Calculated properties

| Formula | System | Theory | Remark | Result |
|---|---|---|---|---|
| clean Si(001)-2×1, strained by +1.5% in its plane | reaction SiHCl3(g) → SiHCl2* + Cl* (dissociative adsorption; the two halves go to the two atoms of one dimer) at whichever two nearby dimer atoms give the lowest path (bare Si and bare Si), 2.44 nm² cell | transition-state theory on RPBE//r2SCAN+rVV10 | r2SCAN+rVV10 missed its lab check on barriers; a barrierless path may exist | log10 of the rate in s⁻¹ per unoccupied site for gas-phase reactant at 1 Torr crossing the barrier at 400 °C -2.3; log10 of the rate in s⁻¹ per unoccupied site for gas-phase reactant at 1 Torr crossing the barrier at 600 °C -1.4; log10 of the rate in s⁻¹ per unoccupied site for gas-phase reactant at 1 Torr crossing the barrier at 800 °C -0.9; log10 of the rate in s⁻¹ per unoccupied site for gas-phase reactant at 1 Torr crossing the barrier at 1000 °C -0.5 |
| amorphous SiO₂ surface with 4.1 OH nm⁻² | etch step (*O)3Si(OH) + H2O(g) → (*O)2Si(OH)2 + *OH (H2O breaking the Si-O back bond), initial d(Si–O) = 1.60, 1.63, 1.64, 1.64 Å at one Si site, 1.45 nm² supercell | transition-state theory on rev-vdW-DF2//r2SCAN+rVV10 | r2SCAN+rVV10 missed its lab check on barriers; a higher saddle may lie on the way; one patch of a glass that a learned potential made; one site of one small amorphous model; the surface is metastable, as it has a lower form | base-10 logarithm of the forward rate per unoccupied site in s⁻¹, from the gas at 1 Torr, 25 °C -14.1; base-10 logarithm of the forward rate per unoccupied site in s⁻¹, from the gas at 1 Torr, 250 °C -7.4; base-10 logarithm of the forward rate per unoccupied site in s⁻¹, from the gas at 1 Torr, 600 °C -3.7; log10 of the unimolecular rate constant in s⁻¹ at 25 °C, adsorbed state to transition state -11.8; log10 of the unimolecular rate constant in s⁻¹ at 250 °C, adsorbed state to transition state -1.5; log10 of the unimolecular rate constant in s⁻¹ at 600 °C, adsorbed state to transition state 4.0 |
| 4H-SiC(0001̄) with an adlayer of H | reaction SiH4(g) + H* → SiH3* + H2(g) (exchange with a surface group; the molecule's Si atom gives one of its own H atoms to the leaving group, and takes the surface's) at a surface C atom, cell area 0.98 nm² | transition-state theory on RPBE//r2SCAN+rVV10 | not checked against measurements; a higher saddle may lie on the way; an unconfirmed saddle | log10 of the gas-surface reaction rate per available site (s⁻¹) at a reactant partial pressure of 1 Torr and 1100 °C -2.7; log10 of the gas-surface reaction rate per available site (s⁻¹) at a reactant partial pressure of 1 Torr and 1350 °C -0.8; log10 of the gas-surface reaction rate per available site (s⁻¹) at a reactant partial pressure of 1 Torr and 1600 °C 0.6 |
| hydroxylated monoclinic ZrO2(-111), with 2.3 terminal OH, 2.3 bridging OH and 2.3 H2O per nm² | reaction O-H* + GaMe3 → O-GaMe2* + CH4 (first ligand exchange), 1.33 nm² supercell | transition-state theory on rev-vdW-DF2//r2SCAN+rVV10 | r2SCAN+rVV10 missed its lab check on barriers | log10 of the rate in s⁻¹ per unoccupied site for gas-phase reactant at 1 Torr crossing the barrier at 100 °C 2.0; log10 of the rate in s⁻¹ per unoccupied site for gas-phase reactant at 1 Torr crossing the barrier at 200 °C 1.5; log10 of the rate in s⁻¹ per unoccupied site for gas-phase reactant at 1 Torr crossing the barrier at 300 °C 1.1; log10 of the rate in s⁻¹ per unoccupied site for gas-phase reactant at 1 Torr crossing the barrier at 400 °C 0.9 |
| Ge(100)(2×1) with two Cl atoms per dimer (one on each Ge) | etch step (*Ge)2(*GeCl)GeCl + H2O(g) → (*Ge)2GeCl(OH) + *GeHCl (H2O breaking the Ge-Ge dimer bond), cell area 1.28 nm² | transition-state theory on HSE06-D3(BJ)//r2SCAN+rVV10 with a ωB97M-V cluster correction | r2SCAN+rVV10 missed its lab check on barriers | log10 of the forward rate per vacant site (s⁻¹) from the gas at a reactant partial pressure of 1 Torr and 25 °C -13.9; log10 of the forward rate per vacant site (s⁻¹) from the gas at a reactant partial pressure of 1 Torr and 250 °C -7.2; log10 of the forward rate per vacant site (s⁻¹) from the gas at a reactant partial pressure of 1 Torr and 600 °C -3.5; common logarithm of the rate coefficient in s⁻¹ for crossing the barrier from the adsorbed state at 25 °C -8.9; common logarithm of the rate coefficient in s⁻¹ for crossing the barrier from the adsorbed state at 250 °C -0.1; common logarithm of the rate coefficient in s⁻¹ for crossing the barrier from the adsorbed state at 600 °C 4.6 |
| pristine monoclinic HfO₂(001) | etch step SF6(g) → 2 F (each on 2 Hf) + SF4 (on 1 O) (SF6 breaking its S-F bond), 1.06 nm² supercell | transition-state theory on RPBE//r2SCAN+rVV10 | not checked against measurements; the surface is metastable, as it has a lower form | base-10 logarithm of the forward rate per unoccupied site in s⁻¹, from the gas at 1 Torr, 25 °C -18.1; base-10 logarithm of the forward rate per unoccupied site in s⁻¹, from the gas at 1 Torr, 250 °C -8.8; base-10 logarithm of the forward rate per unoccupied site in s⁻¹, from the gas at 1 Torr, 600 °C -3.6 |
| Si(001)-(2×1):Cl | reaction AsH3(g) + Cl* → AsH2* + HCl(g) (exchange with a surface group; the two bonds swap partners) at a surface Ge atom next to Si, cell area 2.36 nm² | transition-state theory on HSE06-D3(BJ)//r2SCAN+rVV10 | not checked against measurements | log10 of the gas-surface reaction rate per available site (s⁻¹) at a reactant partial pressure of 1 Torr and 400 °C -1.7; log10 of the gas-surface reaction rate per available site (s⁻¹) at a reactant partial pressure of 1 Torr and 600 °C -0.6; log10 of the gas-surface reaction rate per available site (s⁻¹) at a reactant partial pressure of 1 Torr and 800 °C 0.1; log10 of the gas-surface reaction rate per available site (s⁻¹) at a reactant partial pressure of 1 Torr and 1000 °C 0.6; common logarithm of the rate coefficient in s⁻¹ for reaction from the adsorbed state at T = 400 °C 5.9 |
| β-Si3N4(0001) with 6.0 NH2 and 6.0 NH per nm² | reaction N-AlCl2* + NH3 → N-AlCl(NH2)* + HCl (co-reactant's ligand exchange; following N-H* + AlCl3 → N-AlCl2* + HCl; the grafted Al is bonded to one N and two NH2 of the surface), 1.50 nm² cell | transition-state theory on rev-vdW-DF2//r2SCAN+rVV10 | r2SCAN+rVV10 missed its lab check on barriers; the products lie above the transition state | log10 of the rate in s⁻¹ per unoccupied site for gas-phase reactant at 1 Torr crossing the barrier at 100 °C -3.8; log10 of the rate in s⁻¹ per unoccupied site for gas-phase reactant at 1 Torr crossing the barrier at 200 °C -2.5; log10 of the rate in s⁻¹ per unoccupied site for gas-phase reactant at 1 Torr crossing the barrier at 300 °C -1.6; log10 of the rate in s⁻¹ per unoccupied site for gas-phase reactant at 1 Torr crossing the barrier at 400 °C -1.0; log10 of the rate constant in s⁻¹ from an intermediate at 100 °C 2.0; log10 of the rate constant in s⁻¹ from an intermediate at 200 °C 4.3 |